Relaxed structures from a DFT study of an O vacancy near the interface of HfO2 on Ge(001)

They can include metastable forms and reference structures, such as a clean host or a free molecule. Learned potentials proposed many of the starting structures, and made any amorphous part.

A periodic cell (Ge88H4Hf37O85, charge +2), relaxed in HSE06:
214
Lattice="11.3521 0 0 0 11.3521 0 -0.0988 -0.4446 27.7928" pbc="T T T"
Ge 0.276 2.474 0.494
Ge 11.08 8.736 0.504
Ge 2.592 0.114 0.595
Ge 5.032 3.266 0.648
Ge 8.059 5.557 0.601
Ge 5.79 7.994 0.554
Ge 3.22 5.038 0.651
Ge 8.791 11.234 0.756
Ge 9.765 7.025 1.724
Ge 7.037 9.79 1.756
Ge 4.152 1.4 1.933
Ge 1.398 4.107 1.951
Ge 4.14 6.9 1.967
Ge 1.277 9.92 1.976
Ge 10.06 1.391 2.11
Ge 6.85 4.087 2.062
Ge 11.232 5.604 3.176
Ge 5.613 11.242 3.199
Ge 2.733 8.429 3.278
Ge 8.431 8.413 3.277
Ge 2.72 2.681 3.442
Ge 8.443 2.749 3.359
Ge 5.575 5.6 3.478
Ge 11.338 11.255 3.538
Ge 7.025 1.261 4.694
Ge 9.865 4.222 4.717
Ge 1.307 6.979 4.66
Ge 4.2 9.845 4.682
Ge 4.149 4.13 4.799
Ge 7.038 7.04 4.777
Ge 9.827 9.798 4.766
Ge 1.384 1.318 4.915
Ge 5.622 2.701 6.125
Ge 2.722 5.582 6.119
Ge 11.272 8.372 6.125
Ge 5.603 8.451 6.149
Ge 8.423 11.237 6.144
Ge 11.266 2.785 6.178
Ge 8.46 5.618 6.166
Ge 2.833 11.225 6.209
Ge 9.838 1.324 7.543
Ge 7.029 4.149 7.524
Ge 4.156 6.997 7.513
Ge 1.349 9.787 7.532
Ge 4.248 1.313 7.601
Ge 1.353 4.191 7.582
Ge 9.884 7 7.605
Ge 7.037 9.842 7.579
Ge 11.272 -0.13 8.913
Ge 5.587 5.574 8.911
Ge 5.656 -0.106 9.005
Ge 2.801 2.762 8.961
Ge 8.458 2.768 8.952
Ge 11.299 5.58 9.008
Ge 2.745 8.376 8.951
Ge 8.477 8.453 8.996
Ge 1.348 1.296 10.276
Ge 7.02 6.993 10.305
Ge 4.192 9.784 10.313
Ge 7.088 1.337 10.373
Ge 9.901 4.14 10.394
Ge 4.196 4.201 10.404
Ge 1.333 7.012 10.429
Ge 9.913 9.854 10.454
Ge 2.758 -0.134 11.642
Ge 5.662 2.753 11.744
Ge 8.483 5.646 11.712
Ge 5.58 8.361 11.727
Ge 8.537 0 11.836
Ge -0.029 2.647 11.758
Ge 2.722 5.585 11.836
Ge -0.028 8.426 11.917
Ge 4.156 1.298 13.005
Ge 7.002 9.894 13.024
Ge 7.222 4.079 13.091
Ge 1.248 4.163 13.192
Ge 4.151 6.992 13.234
Ge 1.467 9.89 13.246
Ge 9.872 6.974 13.3
Ge 9.977 1.327 13.374
Ge 5.867 5.653 14.271
Ge 5.473 -0.175 14.388
Ge 2.61 2.541 14.393
Ge 9.053 3.274 14.547
Ge 10.763 5.061 14.507
Ge 8.173 8.35 14.464
Ge 3.136 8.749 14.636
O 6.805 7.169 14.699
Ge 0.232 0.018 14.763
O 4.338 10.033 15.235
O 1.481 1.316 15.301
H 6.231 0.578 15.493
O 3.495 2.746 15.892
H 11.261 5.259 15.928
O 5.849 5.227 16.001
O 3.069 5.447 16.138
O 8.639 3.019 16.235
O 2.566 8.393 16.239
O 8.004 8.795 16.181
O 11.095 10.611 16.247
O 8.564 5.939 16.725
Hf 6.68 7.098 16.848
O 0.237 7.578 16.955
Hf 2.466 1.332 17.218
O 5.034 8.043 17.213
Hf 4.212 4.324 17.296
O 2.262 10.694 17.342
O 5.897 3.001 17.368
Hf 2.07 6.63 17.398
O 4.347 0.704 17.501
Hf 7.619 4.197 17.525
Hf 4.2 9.84 17.525
O 8.333 0.455 17.653
Hf 0.642 9.441 17.752
O 6.196 10.402 17.765
O 0.553 5.386 18.024
Hf 8.254 9.778 18.043
Hf 6.327 1.136 18.051
Hf 10.101 6.697 18.128
O 2.657 3.104 18.186
O 10.035 8.855 18.322
O 6.101 5.588 18.354
O 0.538 1.479 18.501
O 7.67 7.788 18.546
Hf 9.703 1.55 18.736
O 3.382 5.624 18.677
O 2.097 8.188 18.798
O 10.347 3.514 18.871
O 7.94 2.671 18.997
O 8.507 5.283 19.043
Hf 0.978 3.653 19.145
O 4.071 9.932 19.577
O 1.04 10.253 19.673
O 9.973 -0.165 19.774
O 5.814 0.857 19.938
Hf 6.955 6.51 19.949
O 7.632 10.148 19.975
O 4.604 3.562 20.125
O 10.499 6.643 20.06
Hf 9.175 4.055 20.525
O 1.582 4.914 20.629
Hf 2.442 9.047 20.645
Hf 0.483 0.565 20.705
Hf 3.573 5.234 20.666
O 6.033 8.165 20.686
Hf 5.728 10.223 20.75
O 9.987 2.005 20.869
O 1.257 2.448 20.864
O 3.346 7.207 21.228
Hf 5.13 2.181 21.369
O 8.101 5.683 21.383
Hf 8.966 10.321 21.448
O 5.512 5.743 21.472
O 10.621 4.523 21.814
Hf 10.835 6.756 22.001
O 0.89 8.352 22.018
O 9.488 8.465 22.044
O 1.922 10.92 21.964
O 8.046 3.24 22.062
O 4.155 9.508 22.062
O 10.732 -0.247 22.294
O 5.499 0.274 22.376
O 3.515 1.818 22.4
Hf 4.971 7.636 22.365
O 8.179 0.49 22.529
Hf 1.131 3.908 22.461
O 3.163 4.422 22.561
O 7.159 9.533 22.637
Hf 6.938 4.799 22.814
Hf 9.514 1.997 22.912
O 5.593 3.296 22.969
Hf 3.593 -0.065 23.298
O 0.864 5.828 23.334
O 0.211 2.18 23.367
O 6.7 6.911 23.428
Hf 0.61 9.833 23.386
O 9.502 6.408 23.566
Hf 8.377 8.178 23.831
Hf 6.762 -0.183 24.034
Hf 3.834 3.342 24.103
O 2.434 9.843 24.22
O 4.522 7.551 24.331
O 9.32 3.434 24.49
O 10.366 9.046 24.464
O 1.802 3.71 24.605
O 9.441 0.94 24.727
O 4.953 10.479 24.661
O 2.976 1.41 24.806
O 7.202 4.821 24.777
O 8.014 9.898 25.044
O 0.359 -0.158 25.067
O 6.883 1.563 25.082
O 4.626 4.867 25.099
Hf 1.006 1.764 25.186
Hf 9.212 5.408 25.278
Hf 1.439 5.755 25.353
Hf 5.943 6.384 25.385
O 8.067 7.096 25.615
Hf 3.572 8.889 25.601
O 2.112 7.563 25.719
Hf 9.835 10.57 25.68
Hf 8.482 2.265 25.94
O 10.996 5.709 26.059
O 10.936 2.362 26.646
O 5.136 7.892 26.716
O 2.392 4.932 26.928
H 5.422 2.415 27.039
O 8.548 4.138 27.019
H 0.307 7.895 26.996
O 8.614 0.477 27.1
O 3.237 10.045 27.186
O 1.456 0.936 27.572
O 9.903 9.685 27.647
O 6.602 6.096 27.653

A periodic cell (Ge88H4Hf37O85), relaxed in HSE06:
214
Lattice="11.3521 0 0 0 11.3521 0 -0.0988 -0.4446 27.7928" pbc="T T T"
Ge 0.223 2.433 0.493
Ge 11.008 8.692 0.498
Ge 2.525 0.087 0.588
Ge 4.94 3.206 0.602
Ge 3.167 4.981 0.64
Ge 7.99 5.517 0.597
Ge 5.734 7.95 0.56
Ge 8.742 11.195 0.747
Ge 9.696 6.981 1.727
Ge 6.981 9.749 1.76
Ge 4.089 1.362 1.93
Ge 1.343 4.069 1.947
Ge 6.76 4.023 2.028
Ge 4.082 6.835 1.962
Ge 1.208 9.875 1.959
Ge 10.013 1.34 2.113
Ge 11.183 5.577 3.171
Ge 2.685 8.393 3.241
Ge 5.564 11.208 3.2
Ge 8.385 2.717 3.323
Ge 8.384 8.382 3.281
Ge 2.674 2.654 3.445
Ge 5.531 5.557 3.464
Ge 11.298 11.213 3.539
Ge 6.982 1.228 4.692
Ge 9.805 4.178 4.692
Ge 1.265 6.951 4.654
Ge 4.141 9.794 4.661
Ge 4.109 4.101 4.806
Ge 6.992 7 4.773
Ge 9.785 9.761 4.774
Ge 1.34 1.281 4.918
Ge 5.597 2.679 6.124
Ge 2.69 5.567 6.119
Ge 5.565 8.433 6.131
Ge 11.25 8.352 6.126
Ge 8.395 11.223 6.143
Ge 11.228 2.767 6.165
Ge 8.436 5.592 6.154
Ge 2.813 11.2 6.193
Ge 7.005 4.134 7.529
Ge 4.133 6.979 7.517
Ge 1.327 9.775 7.533
Ge 4.221 1.285 7.597
Ge 9.818 1.302 7.55
Ge 1.318 4.166 7.579
Ge 9.86 6.972 7.603
Ge 7.001 9.819 7.569
Ge 11.272 -0.127 8.92
Ge 2.804 2.77 8.945
Ge 5.584 5.578 8.918
Ge 5.648 -0.11 8.998
Ge 8.451 2.764 8.954
Ge 11.293 5.573 9.007
Ge 2.734 8.373 8.954
Ge 8.475 8.457 8.978
Ge 1.353 1.303 10.28
Ge 7.025 6.998 10.314
Ge 4.187 9.785 10.319
Ge 7.078 1.334 10.377
Ge 9.899 4.134 10.404
Ge 4.189 4.198 10.41
Ge 1.325 7.008 10.437
Ge 9.904 9.845 10.455
Ge 2.775 -0.114 11.653
Ge 5.688 2.777 11.744
Ge 8.509 5.67 11.72
Ge 5.596 8.385 11.734
Ge 8.556 0.021 11.828
Ge -0.012 2.657 11.768
Ge 2.748 5.616 11.835
Ge -0.004 8.455 11.912
Ge 4.183 1.322 13.011
Ge 7.013 9.932 13.033
Ge 7.256 4.087 13.107
Ge 1.276 4.185 13.184
Ge 4.166 7.019 13.254
Ge 9.9 7.004 13.307
Ge 1.488 9.905 13.264
Ge 9.983 1.34 13.393
Ge 5.913 5.69 14.26
Ge 5.515 -0.118 14.403
Ge 2.652 2.583 14.393
Ge 10.806 5.092 14.503
Ge 8.219 8.412 14.47
Ge 9.097 3.303 14.565
O 6.851 7.205 14.712
Ge 3.181 8.802 14.654
Ge 0.263 0.056 14.765
O 1.52 1.355 15.322
O 4.381 10.097 15.282
H 6.264 0.627 15.525
O 3.526 2.79 15.909
H -0.041 5.285 15.924
O 5.892 5.256 16.005
O 3.103 5.492 16.148
O 8.007 8.834 16.207
O 8.694 3.048 16.271
O 2.598 8.449 16.273
O 11.129 10.65 16.265
O 8.592 5.972 16.74
Hf 6.705 7.134 16.841
O 0.258 7.597 16.95
Hf 2.494 1.366 17.217
O 5.056 8.065 17.23
Hf 4.238 4.358 17.293
O 5.916 3.027 17.373
Hf 2.089 6.659 17.403
O 2.282 10.733 17.379
O 4.372 0.734 17.506
Hf 7.633 4.225 17.511
Hf 4.218 9.868 17.515
O 8.34 0.473 17.644
Hf 0.663 9.465 17.738
O 6.208 10.418 17.818
O 0.573 5.41 18.038
Hf 6.344 1.16 18.051
Hf 10.122 6.714 18.125
Hf 8.278 9.798 18.055
O 2.666 3.132 18.197
O 10.058 8.866 18.325
O 6.101 5.611 18.358
O 0.538 1.502 18.517
O 7.693 7.807 18.559
Hf 9.707 1.571 18.722
O 3.39 5.641 18.69
O 2.095 8.194 18.819
O 10.354 3.537 18.877
O 7.949 2.688 19
O 8.507 5.295 19.044
Hf 0.982 3.671 19.149
O 4.056 9.958 19.579
O 1.031 10.264 19.674
O 9.959 -0.151 19.763
O 5.83 0.883 19.943
Hf 6.958 6.527 19.942
O 7.635 10.155 19.985
O 4.61 3.575 20.146
O 10.499 6.643 20.065
Hf 9.165 4.062 20.519
O 1.577 4.925 20.64
Hf 2.437 9.061 20.646
Hf 0.475 0.579 20.696
Hf 3.57 5.246 20.676
O 6.022 8.18 20.672
Hf 5.721 10.239 20.726
O 9.986 2.013 20.868
O 1.258 2.458 20.873
O 3.343 7.218 21.239
Hf 5.147 2.193 21.382
O 8.1 5.694 21.381
O 5.509 5.758 21.476
Hf 8.961 10.324 21.452
O 10.608 4.52 21.822
O 8.022 3.241 22.045
Hf 10.825 6.756 22.005
O 0.881 8.357 22.017
O 9.479 8.462 22.042
O 1.915 10.933 21.962
O 4.154 9.523 22.057
O 10.727 -0.246 22.283
O 5.498 0.277 22.372
O 3.523 1.825 22.403
Hf 4.974 7.655 22.363
O 8.169 0.495 22.521
Hf 1.119 3.907 22.466
O 3.153 4.426 22.569
O 7.157 9.531 22.639
Hf 6.932 4.813 22.81
Hf 9.5 2.005 22.91
O 5.584 3.313 22.986
Hf 3.588 -0.061 23.295
O 0.854 5.83 23.329
O 0.193 2.18 23.374
O 6.693 6.92 23.426
Hf 0.601 9.838 23.381
O 9.488 6.401 23.57
Hf 8.369 8.174 23.832
Hf 6.755 -0.184 24.032
Hf 3.819 3.345 24.109
O 2.427 9.846 24.207
O 4.51 7.555 24.322
O 9.289 3.431 24.481
O 10.356 9.045 24.456
O 1.784 3.704 24.601
O 9.425 0.928 24.713
O 4.945 10.483 24.658
O 2.96 1.408 24.803
O 7.175 4.829 24.772
O 8.001 9.892 25.042
O 0.344 -0.162 25.057
O 6.874 1.557 25.078
O 4.596 4.873 25.108
Hf 0.99 1.754 25.201
Hf 9.182 5.401 25.288
Hf 1.421 5.749 25.352
Hf 5.919 6.385 25.392
O 8.053 7.098 25.616
Hf 3.55 8.884 25.601
O 2.09 7.561 25.701
Hf 9.819 10.563 25.681
Hf 8.479 2.249 25.946
O 10.973 5.688 26.046
O 10.882 2.339 26.635
O 5.096 7.883 26.716
O 2.347 4.921 26.918
H 5.313 2.358 26.988
O 8.514 4.118 27.004
H 0.222 7.845 26.986
O 8.588 0.456 27.089
O 3.193 10.039 27.169
O 1.407 0.915 27.53
O 6.553 6.069 27.614
O 9.848 9.649 27.619

A periodic cell (Ge176H8Hf74O171, charge +2), relaxed in HSE06:
429
Lattice="11.3521 11.3521 0 -11.3521 11.3521 0 -0.0988 -0.4446 27.7928" pbc="T T T"
Ge -0.26 8.805 0.443
Ge 0.333 2.478 0.514
Ge -5.515 8.012 0.504
Ge 0.334 13.874 0.482
Ge -0.254 20.127 0.487
Ge -3.229 5.594 0.575
Ge 5.875 7.999 0.556
Ge -8.714 11.455 0.605
Ge 2.661 11.476 0.579
Ge -6.289 14.63 0.647
Ge -3.205 16.886 0.588
Ge 3.247 5.039 0.671
Ge -2.572 11.315 0.683
Ge 5.104 14.648 0.651
Ge 3.314 16.428 0.655
Ge 8.807 11.275 0.751
Ge -1.535 7.071 1.693
Ge -4.273 9.817 1.722
Ge -1.537 18.394 1.717
Ge 7.087 9.81 1.768
Ge 4.199 6.916 1.949
Ge 1.309 9.946 1.939
Ge -7.165 12.758 1.938
Ge 4.204 12.777 1.919
Ge 1.47 15.491 1.93
Ge 1.453 4.096 1.99
Ge -4.456 15.455 2.049
Ge 4.221 18.289 1.974
Ge 1.304 21.282 1.981
Ge -1.25 1.397 2.115
Ge -1.264 12.767 2.063
Ge 6.925 15.484 2.056
Ge -0.075 5.629 3.165
Ge 2.771 8.447 3.248
Ge -5.69 11.255 3.198
Ge 5.655 11.265 3.202
Ge -0.059 16.977 3.17
Ge -2.872 8.446 3.258
Ge -2.865 14.118 3.347
Ge -2.871 19.776 3.284
Ge 2.779 19.793 3.276
Ge 2.78 14.065 3.433
Ge 8.49 14.122 3.357
Ge 5.618 5.612 3.47
Ge 0.018 11.283 3.501
Ge -8.582 14.029 3.477
Ge 5.639 16.979 3.482
Ge -11.332 11.262 3.551
Ge 1.352 7.005 4.648
Ge -1.448 4.248 4.71
Ge -7.108 9.858 4.678
Ge 4.23 9.862 4.665
Ge -4.272 12.627 4.691
Ge 7.073 12.636 4.693
Ge -1.442 15.59 4.702
Ge 1.361 18.347 4.664
Ge 4.202 4.145 4.811
Ge -4.258 7.07 4.775
Ge 7.077 7.05 4.778
Ge -1.477 9.828 4.752
Ge 9.868 9.807 4.784
Ge 4.206 15.508 4.798
Ge -9.932 12.668 4.939
Ge 1.421 12.692 4.887
Ge 2.764 5.61 6.12
Ge -0.034 8.399 6.122
Ge 5.633 8.47 6.144
Ge -5.675 14.063 6.137
Ge 5.668 14.071 6.13
Ge 2.771 16.949 6.13
Ge -0.028 19.733 6.14
Ge -0.054 2.809 6.184
Ge -2.849 5.637 6.173
Ge -5.707 8.467 6.157
Ge -8.472 11.222 6.225
Ge 2.866 11.245 6.197
Ge -2.877 11.258 6.153
Ge 8.46 11.259 6.157
Ge -0.044 14.153 6.173
Ge -2.845 16.978 6.168
Ge -4.283 4.169 7.532
Ge -7.15 7.011 7.529
Ge 4.192 7.025 7.523
Ge 1.391 9.811 7.538
Ge -4.266 15.509 7.538
Ge -1.48 1.348 7.557
Ge 1.39 4.218 7.581
Ge -1.426 7.026 7.603
Ge -4.272 9.862 7.583
Ge 7.062 9.861 7.579
Ge -7.058 12.673 7.608
Ge -1.458 12.691 7.555
Ge 4.284 12.682 7.596
Ge 1.397 15.551 7.585
Ge -1.419 18.356 7.611
Ge 1.398 21.141 7.555
Ge -0.034 -0.109 8.922
Ge -5.726 5.582 8.935
Ge 5.63 5.592 8.911
Ge -0.028 11.238 8.944
Ge -2.871 2.786 8.977
Ge 2.835 2.776 8.955
Ge -0.015 5.61 9.015
Ge 2.787 8.412 8.977
Ge -2.836 8.47 9.009
Ge 8.517 8.469 8.986
Ge -5.653 11.255 9.024
Ge 5.677 11.26 9.017
Ge -2.835 14.13 8.979
Ge 2.839 14.12 8.974
Ge -0.005 16.935 9.026
Ge 2.791 19.73 8.987
Ge 1.384 1.324 10.288
Ge -4.299 7.015 10.317
Ge 7.069 7.009 10.295
Ge -7.118 9.798 10.341
Ge 1.408 12.654 10.313
Ge -1.419 4.171 10.395
Ge 4.229 4.213 10.395
Ge 1.364 7.045 10.443
Ge 4.219 9.823 10.361
Ge 9.949 9.87 10.446
Ge -4.213 12.696 10.391
Ge 7.101 12.7 10.394
Ge -1.381 15.488 10.427
Ge 4.226 15.558 10.428
Ge -1.399 9.864 10.475
Ge 1.38 18.354 10.463
Ge -2.833 5.676 11.725
Ge 5.64 8.378 11.723
Ge -8.557 11.245 11.661
Ge 2.792 11.247 11.743
Ge -5.651 14.124 11.741
Ge -2.82 17.013 11.704
Ge -0.006 2.678 11.764
Ge 2.752 5.599 11.829
Ge -5.74 8.364 11.761
Ge 8.569 11.363 11.84
Ge 0.047 13.993 11.812
Ge 5.659 14.09 11.789
Ge -2.774 11.356 11.873
Ge 2.76 16.922 11.896
Ge 0.005 19.796 11.918
Ge 0.012 8.451 11.967
Ge 7.052 9.906 13.037
Ge -7.155 12.687 13.017
Ge -4.103 4.087 13.065
Ge -4.319 9.899 13.05
Ge 4.161 12.689 13.142
Ge -4.081 15.444 13.079
Ge 1.263 4.2 13.196
Ge 4.205 6.993 13.199
Ge -9.865 9.911 13.246
Ge -7.158 6.983 13.283
Ge -1.458 7.002 13.337
Ge 1.486 9.904 13.343
Ge 1.337 15.467 13.289
Ge -1.437 18.335 13.296
Ge -1.362 1.363 13.375
Ge -1.295 12.649 13.41
Ge -5.434 5.623 14.314
Ge -5.431 17.027 14.258
Ge 2.625 2.576 14.39
Ge -5.862 11.186 14.394
Ge 5.534 11.175 14.421
Ge -0.583 5.073 14.532
Ge -3.164 8.367 14.525
Ge 8.218 8.35 14.477
Ge -2.235 14.627 14.499
Ge -0.534 16.427 14.499
Ge -2.322 3.296 14.565
Ge 3.22 8.73 14.627
Ge -8.209 8.759 14.644
O -4.519 7.166 14.695
O 6.818 7.206 14.7
Ge 2.622 13.855 14.663
Ge -11.099 11.413 14.762
Ge 0.279 11.373 14.941
O 4.437 9.985 15.225
O -7.042 10.081 15.216
O 1.5 1.357 15.298
H -5.085 11.883 15.522
H 6.347 11.894 15.512
O 1.496 12.639 15.524
H -0.041 5.279 15.938
O -7.868 14.155 15.895
H -0.108 16.656 15.938
O -5.42 5.183 16.025
O -5.463 16.587 15.979
O 3.536 14.119 16.107
O -2.839 3.032 16.219
O 3.1 5.493 16.151
O 2.755 8.35 16.239
O -3.396 8.822 16.22
O 8.083 8.776 16.195
O -2.655 14.358 16.178
O 2.492 19.803 16.22
O -0.275 22.045 16.243
O 3.095 16.895 16.338
O -0.361 10.647 16.384
O -2.788 17.296 16.669
O -2.772 5.928 16.751
Hf -4.749 7.124 16.852
Hf 6.715 7.099 16.867
O 0.126 19.07 16.94
O 0.283 7.627 17.031
O -6.375 8.126 17.058
Hf -8.845 12.747 17.218
Hf 4.234 4.38 17.292
O 5.081 7.993 17.302
O -9.119 10.774 17.349
O -5.456 14.373 17.323
Hf 2.108 6.709 17.43
O 4.408 11.919 17.4
O -6.965 12.044 17.387
Hf -3.72 15.548 17.423
Hf 1.921 18.093 17.411
Hf -3.873 4.202 17.524
Hf 4.174 9.772 17.533
Hf -7.201 9.895 17.524
O 2.204 10.572 17.468
O -3.127 11.744 17.544
O 5.764 14.352 17.517
Hf 2.519 12.581 17.626
Hf 4.046 15.655 17.572
O 8.369 11.821 17.652
O 6.235 10.341 17.759
Hf 0.592 20.9 17.78
O 0.643 5.364 17.995
Hf 0.423 9.495 18.018
Hf 8.23 9.826 18.048
Hf -4.991 12.519 18.029
Hf 6.341 12.455 18.008
O 0.289 16.907 18.003
Hf -1.214 6.461 18.116
O 2.287 14.583 18.125
Hf -1.413 18.201 18.138
O 2.713 3.123 18.238
Hf -3.087 9.711 18.158
O -5.227 10.357 18.159
O -5.191 16.93 18.333
O -5.497 5.623 18.361
O -1.461 8.436 18.432
O -1.318 20.348 18.415
O 0.52 1.584 18.523
O 7.807 7.716 18.544
O -3.926 7.817 18.546
O 0.562 12.47 18.605
Hf -1.528 12.684 18.566
O 3.429 5.625 18.71
Hf -1.681 1.659 18.777
O -3.383 13.962 18.823
O 2.051 19.629 18.787
O -1.029 3.659 18.878
O 2.051 8.174 18.878
O 7.902 14.027 18.935
O -0.895 14.661 18.945
O 2.86 16.949 18.882
O -3.043 5.294 19.047
O -2.776 16.522 18.987
O -1.378 10.7 19.065
Hf 0.995 3.67 19.172
Hf 0.911 15.439 19.254
O -7.412 10.057 19.534
O 4.135 9.787 19.585
O -10.344 10.343 19.699
O 3.01 12.449 19.73
O 9.959 11.31 19.834
Hf -4.572 6.502 19.938
O 0.937 10.117 19.921
O 5.797 12.21 19.88
O -5.456 12.336 19.922
O 4.277 15.101 19.924
O 7.653 10.18 19.979
Hf -4.342 17.766 19.989
O -3.621 10.144 20.129
O -1.019 18.093 20.096
O -0.99 6.242 20.163
O -6.616 14.854 20.261
Hf -2.379 15.063 20.354
Hf -5.62 10.304 20.534
Hf -2.133 4.257 20.592
O -5.416 8.233 20.573
Hf 1.237 12.078 20.586
O -1.667 12.768 20.592
Hf 0.475 0.645 20.737
O 1.584 4.931 20.663
Hf 3.65 5.153 20.689
O 6.186 8.138 20.717
Hf 2.522 8.946 20.719
Hf -8.901 9.181 20.675
Hf 5.748 10.189 20.767
Hf 3.367 16.802 20.84
O -1.323 2.141 20.868
O 1.345 2.473 20.904
Hf 4.521 13.421 20.92
O 1.128 14.09 20.871
O 1.156 16.674 20.926
Hf -1.93 10.438 21.125
O 5.528 5.791 21.3
O 3.355 7.138 21.302
O -3.252 16.718 21.343
O 3.31 18.744 21.321
O -3.465 5.663 21.402
Hf 8.984 10.357 21.448
O -6.017 5.836 21.466
Hf -5.758 13.648 21.508
O -3.625 14.169 21.829
O -1.065 15.113 21.892
Hf -0.462 18.223 21.948
O -0.724 4.51 22.011
Hf -0.443 6.742 22.043
O -1.829 8.603 21.967
O -7.191 9.668 21.981
O 2.144 10.75 21.972
O -9.421 11.014 21.987
O 0.862 19.77 22.047
O 0.91 8.329 22.078
O 4.277 9.41 22.1
O -1.867 19.823 22.067
O -3.23 3.332 22.156
O -0.325 11.319 22.209
Hf 5.065 7.525 22.339
O 10.74 11.135 22.312
O -5.679 11.618 22.289
O 5.418 11.669 22.315
Hf -6.233 7.824 22.409
O 3.216 13.082 22.419
Hf 1.163 3.926 22.495
O 8.204 11.892 22.49
O 5.372 14.518 22.537
O 2.973 15.718 22.483
O 3.185 4.449 22.614
O 7.188 9.564 22.629
O -2.944 11.463 22.557
O -7.461 13.27 22.558
Hf 0.936 15.262 22.589
Hf -1.674 13.171 22.749
Hf -4.628 4.666 22.778
Hf -1.811 2.068 22.9
O -4.596 9.217 22.891
O -5.647 14.976 23.143
Hf -3.915 15.915 23.077
Hf -7.672 11.349 23.248
Hf 3.651 11.241 23.338
O 0.264 2.162 23.352
O 0.912 5.868 23.378
O -4.657 6.783 23.404
Hf 0.658 9.889 23.362
Hf 0.631 21.269 23.435
O -1.8 6.503 23.516
O 6.778 6.75 23.468
O 0.214 13.533 23.54
O 0.631 17.109 23.453
O -1.921 17.657 23.506
Hf -2.982 8.218 23.756
Hf 8.378 8.18 23.818
Hf -4.563 11.057 23.945
Hf 3.829 14.601 23.931
Hf 6.774 11.233 23.953
Hf -7.474 14.716 24.13
O -8.88 9.914 24.208
O -2.359 14.817 24.173
O 4.582 7.532 24.32
O -6.82 7.567 24.331
O 2.45 9.839 24.286
O -0.96 9.131 24.406
O -1.901 3.435 24.54
O -0.983 20.415 24.456
O 1.812 3.737 24.639
O -6.41 10.516 24.648
O 1.86 15.068 24.647
O -4.082 4.727 24.72
O 5.027 10.462 24.672
O 9.431 12.317 24.72
O -1.93 12.393 24.707
O 4.77 16.163 24.74
O -8.396 12.791 24.811
O 3.12 12.766 24.867
O -3.294 9.889 25.035
O 8.001 9.937 25.004
O -4.583 12.885 24.957
O 6.884 12.983 25.013
O -11.006 11.208 25.104
O 0.382 11.239 25.073
O -4.1 16.176 25.105
Hf 1.019 1.795 25.185
Hf -2.12 5.416 25.183
O 4.555 4.874 25.31
Hf -5.361 6.359 25.304
Hf 1.143 13.109 25.284
Hf 1.451 5.758 25.395
Hf 5.892 6.314 25.411
Hf -2.075 16.882 25.372
Hf 1.472 17.113 25.389
O -3.306 7.089 25.534
Hf -7.758 8.921 25.562
Hf 3.643 8.867 25.6
Hf -1.506 10.641 25.625
O 2.097 18.951 25.629
Hf 9.801 10.592 25.664
O -3.084 18.545 25.669
O 2.209 7.528 25.794
Hf -3.043 13.676 25.773
Hf 8.474 13.662 25.912
O -0.374 5.777 26.037
O -0.29 17.073 26.185
O -0.265 13.818 26.631
O -0.37 2.372 26.685
O -6.196 7.866 26.675
O 5.204 7.881 26.724
H 0.311 7.975 26.929
O 2.609 16.402 26.893
O -2.765 4.179 26.998
O 2.269 4.895 27.025
O -2.782 11.919 27.039
H -5.896 13.76 27.045
H 5.484 13.814 27.035
O -2.643 15.452 27.048
H 0.34 19.315 26.979
O 8.595 11.868 27.1
O -8.073 10.006 27.215
O 3.324 10.044 27.194
O -4.707 6.101 27.641
O 9.911 9.72 27.645
O -1.436 9.768 27.598
O -9.844 12.283 27.604
O 1.525 12.312 27.565
O -4.656 17.461 27.667
